First-principles data

formula  case  method  remark  result
Ru(0001) (clean surface)  reaction Cu(dmap)2 → Cu(dmap)* + dmap* (Cu(dmap)2 = bis(1-dimethylamino-2-propoxo)copper), 1.57 nm² cell, gas at 10 Pa  transition-state theory on rev-vdW-DF2//r2SCAN+rVV10  this method missed its lab check on sticking probabilities; a higher saddle may lie on the way; the adsorbed molecule has a nearly broken bond; the product can fall back, so it assumes a further step that takes 1 s; with estimated vibrations  log10 of the net rate per site in s⁻¹, ignoring competing reactions (150 °C) -0.7; log10 of the net rate per site in s⁻¹, ignoring competing reactions (250 °C) 1.7; log10 of the net rate per site in s⁻¹, ignoring competing reactions (350 °C) 2.0; log10 of the net rate per site in s⁻¹, ignoring competing reactions (450 °C) 1.5
methylated a-SiO$_{2}$ (SiOCH model) with 2.8 Si-CH$_{3}$ and 1.4 OH per nm²  reaction [C2H3O2]* + Ru(acac)2(CO)2 → [C2H3O2]Ru(acac)2(CO)* + CO (Ru(acac)2(CO)2 = bis(acetylacetonato)dicarbonylruthenium) at a full inhibitor layer of acetic acid (bound by AcOH + OH* → C2H3O2* + H2O; 0.7 per nm²), 1.45 nm² cell, gas at 10 Pa  transition-state theory on r2SCAN+rVV10  not checked against measurements; crowded by its periodic images; one patch of a glass that a learned potential made; the slab may have a lower form; with estimated vibrations  log10 of the net rate per site in s⁻¹, ignoring competing reactions (150 °C) -27.1; log10 of the net rate per site in s⁻¹, ignoring competing reactions (250 °C) -22.5; log10 of the net rate per site in s⁻¹, ignoring competing reactions (350 °C) -19.4
Mo(110) (clean surface)  reaction [C2H5S]* + Mo(CO)6 → [C2H5S]Mo(CO)5* + CO at a full inhibitor layer of ethanethiol (bound by EtSH → C2H5S* + ½ H2; 5.9 per nm²), less one molecule per cell,, 1.54 nm² cell, gas at 10 Pa  transition-state theory on r2SCAN+rVV10  not checked against measurements; from a constrained structure, not a true saddle; the separated products may be too high; with estimated vibrations  log10 of the net rate per site in s⁻¹, ignoring competing reactions (150 °C) -10.7; log10 of the net rate per site in s⁻¹, ignoring competing reactions (250 °C) -9.4; log10 of the net rate per site in s⁻¹, ignoring competing reactions (350 °C) -8.4
amorphous HfO$_{2}$ with 6.7×10¹⁴ OH/cm²  reaction [C4H9S]* + ZrCp(NMe2)3 → NMe2* + [C4H9S]Zr(C5H5)(NMe2)2 (ZrCp(NMe2)3 = (cyclopentadienyl)tris(dimethylamido)zirconium) at a full inhibitor layer of butanethiol (bound by BuSH + OH* → C4H9S* + H2O; 3.3 per nm²), 1.19 nm² cell, gas at 10 Pa  transition-state theory on HSE06-D3(BJ)//r2SCAN+rVV10  not checked against measurements; from a constrained structure, not a true saddle; one patch of a glass that a learned potential made; with estimated vibrations  log10 of the net rate per site in s⁻¹, ignoring competing reactions (150 °C) -13.0; log10 of the net rate per site in s⁻¹, ignoring competing reactions (250 °C) -11.6; log10 of the net rate per site in s⁻¹, ignoring competing reactions (350 °C) -10.6
GaN(0001) surface terminated by OH on three quarters of the top Ga and by H$_{2}$O on the remaining quarter  reaction O-H* + MoO2Cl2 → O-MoOCl2(OH)*, 1.05 nm² cell, gas at 10 Pa  transition-state theory on r2SCAN+rVV10  this method missed its lab check on sticking probabilities; includes a rearrangement of the surface; other bonds change too; the polar slab has an unscreened field; the product can fall back, so it assumes a further step that takes 1 s; the slab has a lower form; with estimated vibrations  log10 of the net rate per site in s⁻¹, ignoring competing reactions (150 °C) -7.1; log10 of the net rate per site in s⁻¹, ignoring competing reactions (250 °C) -6.3; log10 of the net rate per site in s⁻¹, ignoring competing reactions (350 °C) -7.7; log10 of the net rate per site in s⁻¹, ignoring competing reactions (450 °C) -8.8
W(110) (clean surface)  reaction MoCl5 → MoCl4* + Cl* at a full inhibitor layer of acetone (bound by acetone → C3H5O* + ½ H2; 4.7 per nm²), less one molecule per cell,, 1.48 nm² cell, gas at 10 Pa  transition-state theory on optB88-vdW//r2SCAN+rVV10  not checked against measurements; the inhibitors move aside, over an unknown barrier; the product can fall back, so it assumes a further step that takes 1 s; with estimated vibrations  log10 of the net rate per site in s⁻¹, ignoring competing reactions (250 °C) -3.6; log10 of the net rate per site in s⁻¹, ignoring competing reactions (400 °C) -2.6; log10 of the net rate per site in s⁻¹, ignoring competing reactions (550 °C) -1.9
Cu(111) (clean surface)  reaction [C4H9S]* + Ru(tmm)(CO)3 → [C4H9S]Ru(tmm)(CO)2* + CO (Ru(tmm)(CO)3 = tricarbonyl(trimethylenemethane)ruthenium) at a full inhibitor layer of butanethiol (bound by BuSH → C4H9S* + ½ H2; 6.1 per nm²), less one molecule per cell,, 1.48 nm² cell, gas at 10 Pa  transition-state theory on r2SCAN+rVV10  not checked against measurements; a higher saddle may lie on the way; from a constrained structure, not a true saddle; with estimated vibrations  log10 of the net rate per site in s⁻¹, ignoring competing reactions (150 °C) -29.6; log10 of the net rate per site in s⁻¹, ignoring competing reactions (250 °C) -24.1; log10 of the net rate per site in s⁻¹, ignoring competing reactions (350 °C) -20.4
bare TiC(100)  reaction Hf(NMe2)4 → C8H23HfN4* + H* (by C-H scission; Hf(NMe2)4 = tetrakis(dimethylamido)hafnium), 1.21 nm² cell, gas at 10 Pa  transition-state theory on rev-vdW-DF2//r2SCAN+rVV10  this method missed its lab check on sticking probabilities; the product can fall back, so it assumes a further step that takes 1 s  log10 of the net rate per site in s⁻¹, ignoring competing reactions (150 °C) -6.2; log10 of the net rate per site in s⁻¹, ignoring competing reactions (250 °C) -4.8; log10 of the net rate per site in s⁻¹, ignoring competing reactions (350 °C) -5.8; log10 of the net rate per site in s⁻¹, ignoring competing reactions (450 °C) -7.5
amorphous Al2O3 with 7.2 OH per nm²  reaction O-H* + Ru(EtCp)(NC4H4) → O-Ru(NC4H4)* + EtCpH (Ru(EtCp)(NC4H4) = (ethylcyclopentadienyl)(pyrrolyl)ruthenium), 1.11 nm² cell, gas at 10 Pa  transition-state theory on optB88-vdW//r2SCAN+rVV10  r2SCAN+rVV10 missed its lab check on sticking probabilities; a lower path may exist; an upper limit; one patch of a glass that a learned potential made; the slab has a lower form  log10 of the net rate per site in s⁻¹, ignoring competing reactions (150 °C) -20.9; log10 of the net rate per site in s⁻¹, ignoring competing reactions (250 °C) -13.4; log10 of the net rate per site in s⁻¹, ignoring competing reactions (350 °C) -8.5; log10 of the net rate per site in s⁻¹, ignoring competing reactions (450 °C) -6.2
hydroxylated ZrO$_{2}$(-111) in the monoclinic phase, with 4.5 bridging OH/nm²  reaction O-H* + Ru(C6H6)(chd) → O-Ru(chd)(C6H6·H)* (Ru(C6H6)(chd) = (benzene)(1,3-cyclohexadiene)ruthenium), 1.33 nm² cell, gas at 10 Pa  transition-state theory on optB88-vdW//r2SCAN+rVV10  r2SCAN+rVV10 missed its lab check on sticking probabilities; a higher saddle may lie on the way; a lower path may exist; the product can fall back, so it assumes a further step that takes 1 s; with estimated vibrations  log10 of the net rate per site in s⁻¹, ignoring competing reactions (150 °C) -15.7; log10 of the net rate per site in s⁻¹, ignoring competing reactions (250 °C) -15.4; log10 of the net rate per site in s⁻¹, ignoring competing reactions (350 °C) -15.4; log10 of the net rate per site in s⁻¹, ignoring competing reactions (450 °C) -15.4
β-Si3N4(0001) with 6.0 OH and 6.0 NH per nm², carrying the product of O-H* + Ru(EtCp)(NC4H4) → O-Ru(EtCp)* + pyrrole  reaction Ru(EtCp)* + H2 → RuH(EtCp)* + H* (with that H on an atom that held the fragment), 1.50 nm² cell, gas at 10 Pa  transition-state theory on ωB97M-V//r2SCAN+rVV10  not checked against measurements; the product can fall back, so it assumes a further step that takes 1 s; the slab has a lower form  log10 of the net rate per site in s⁻¹, ignoring competing reactions (150 °C) -10.0; log10 of the net rate per site in s⁻¹, ignoring competing reactions (250 °C) -10.2; log10 of the net rate per site in s⁻¹, ignoring competing reactions (350 °C) -10.4; log10 of the net rate per site in s⁻¹, ignoring competing reactions (450 °C) -10.5
Si(110), with one H on each top Si atom  reaction Si-H* + HfCl4 → Si-Cl* + HfHCl3, 1.25 nm² cell, gas at 10 Pa  transition-state theory on HSE06-D3(BJ)//r2SCAN+rVV10  r2SCAN+rVV10 missed its lab check on sticking probabilities  log10 of the net rate per site in s⁻¹, ignoring competing reactions (150 °C) -10.5; log10 of the net rate per site in s⁻¹, ignoring competing reactions (250 °C) -8.5; log10 of the net rate per site in s⁻¹, ignoring competing reactions (350 °C) -7.2; log10 of the net rate per site in s⁻¹, ignoring competing reactions (450 °C) -6.2
amorphous Ta$_{2}$O$_{5}$ carrying chemisorbed O-MoO$_{2}$(acac)* (from MoO$_{2}$(acac)2 + O-H*, Hacac eliminated), 4.7 OH per nm²  reaction MoO2(acac)* + H2 → MoHO(OH)(acac)*, 1.27 nm² cell, gas at 10 Pa  transition-state theory on optB88-vdW//r2SCAN+rVV10  not checked against measurements; one patch of a glass that a learned potential made; the precursor's own reaction is doubtful; the product can fall back, so it assumes a further step that takes 1 s; the reference surface relaxed to a lower form; the slab has a lower form; with estimated vibrations  log10 of the net rate per site in s⁻¹, ignoring competing reactions (150 °C) -21.6; log10 of the net rate per site in s⁻¹, ignoring competing reactions (250 °C) -19.6; log10 of the net rate per site in s⁻¹, ignoring competing reactions (350 °C) -18.3; log10 of the net rate per site in s⁻¹, ignoring competing reactions (450 °C) -17.3
model ruthenium native oxide, disordered RuO$_{2}$ on Ru(0001), OH density 3.8 per nm²  reaction C2H3O2* → C2H3O* + O* at a full inhibitor layer of acetic acid (bound by AcOH + OH* → C2H3O2* + H2O; 3.8 per nm²), 1.57 nm² cell  transition-state theory on optB88-vdW//r2SCAN+rVV10  r2SCAN+rVV10 missed its lab check on layers' densities and losses; a lower path may exist; faster ways of decomposing weren't searched; its electronic state is in doubt; one patch of a glass that a learned potential made; the loss may only thin the layer; the product can fall back, so it assumes a further step that takes 1 s; the products may lie far above their lowest places; with estimated vibrations  log10 of the net rate per site in s⁻¹, ignoring competing reactions (150 °C) -17.2; log10 of the net rate per site in s⁻¹, ignoring competing reactions (250 °C) -13.8; log10 of the net rate per site in s⁻¹, ignoring competing reactions (350 °C) -11.6; log10 of the net rate per site in s⁻¹, ignoring competing reactions (450 °C) -10.0
clean TiN(100)  reaction [C2H2N3]* + Mo(CO)6 → [C2H2N3]Mo(CO)5* + CO at a full inhibitor layer of 1,2,4-triazole (bound by triazole → C2H2N3* + ½ H2; 5.6 per nm²), less one molecule per cell,, 1.78 nm² cell, gas at 10 Pa  transition-state theory on r2SCAN+rVV10  not checked against measurements; from a constrained structure, not a true saddle; with estimated vibrations  log10 of the net rate per site in s⁻¹, ignoring competing reactions (150 °C) -10.0; log10 of the net rate per site in s⁻¹, ignoring competing reactions (250 °C) -8.4; log10 of the net rate per site in s⁻¹, ignoring competing reactions (350 °C) -7.4
(0001) facet of hexagonal La$_{2}$O$_{3}$ bearing 10.0 hydroxyl (OH) groups per square nanometer  reaction Ru(tmm)(CO)3 → Ru(tmm)(CO)2* + CO (Ru(tmm)(CO)3 = tricarbonyl(trimethylenemethane)ruthenium) at a full inhibitor layer of butanethiol (bound by BuSH + OH* → C4H9S* + H2O; 5.8 per nm²), less one molecule per cell,, 1.20 nm² cell, gas at 10 Pa  transition-state theory on rev-vdW-DF2//r2SCAN+rVV10  not checked against measurements; from a constrained structure, not a true saddle; the final products' energy is unknown; the slab has a lower form; the surface has many forms, and lower ones may exist; with estimated vibrations  log10 of the net rate per site in s⁻¹, ignoring competing reactions (150 °C) -43.4; log10 of the net rate per site in s⁻¹, ignoring competing reactions (250 °C) -35.3; log10 of the net rate per site in s⁻¹, ignoring competing reactions (350 °C) -29.9
Co(0001) (clean surface)  reaction Ru(tmm)(CO)3 → C7H5O3Ru* + H* (by C-H scission; Ru(tmm)(CO)3 = tricarbonyl(trimethylenemethane)ruthenium) at a full inhibitor layer of butylphosphonic acid (bound by BuPO3H2 → PC4H10O3* + ½ H2; 5.4 per nm²), 1.47 nm² cell, gas at 10 Pa  transition-state theory on r2SCAN+rVV10  not checked against measurements; from a constrained structure, not a true saddle; the final products' energy is unknown; the inhibitors move aside, over an unknown barrier; with estimated vibrations  log10 of the net rate per site in s⁻¹, ignoring competing reactions (150 °C) -84.6; log10 of the net rate per site in s⁻¹, ignoring competing reactions (250 °C) -68.7; log10 of the net rate per site in s⁻¹, ignoring competing reactions (350 °C) -57.9
amorphous MoO$_{3}$ with 4.1 OH/nm² (model of the native oxide on Mo)  reaction C4H12NOSi* + H2O → C4H13NOSi + OH* at a full inhibitor layer of bis(dimethylamino)dimethylsilane (bound by SiMe2(NMe2)2 + H* → SiC4H12N* + C2H7N; 2.0 per nm²), 1.46 nm² cell, gas at 10 Pa  transition-state theory on r2SCAN+rVV10  this method missed its lab check on layers' densities and losses; from a constrained structure, not a true saddle; one patch of a glass that a learned potential made; with estimated vibrations  log10 of the net rate per site in s⁻¹, ignoring competing reactions (150 °C) -6.1; log10 of the net rate per site in s⁻¹, ignoring competing reactions (250 °C) -4.3; log10 of the net rate per site in s⁻¹, ignoring competing reactions (350 °C) -3.1; log10 of the net rate per site in s⁻¹, ignoring competing reactions (450 °C) -2.2
wurtzite CoO(0001) with 5.7 bridging OH per nm² (a model of cobalt's native oxide)  reaction HfCp2Me2 → Hf(C5H5)2Me* + Me* (HfCp2Me2 = bis(cyclopentadienyl)dimethylhafnium), 1.40 nm² cell, gas at 10 Pa  transition-state theory on optB88-vdW//r2SCAN+rVV10  r2SCAN+rVV10 missed its lab check on sticking probabilities; a lower path may exist; the product can fall back, so it assumes a further step that takes 1 s; this method nearly closes the oxide's gap  log10 of the net rate per site in s⁻¹, ignoring competing reactions (150 °C) 3.0; log10 of the net rate per site in s⁻¹, ignoring competing reactions (250 °C) 1.2; log10 of the net rate per site in s⁻¹, ignoring competing reactions (350 °C) -1.2; log10 of the net rate per site in s⁻¹, ignoring competing reactions (450 °C) -3.0